DFT results

Nb2HfCN2 (I4/mmm) | PBE | calculated energy band gap: 0.0 eV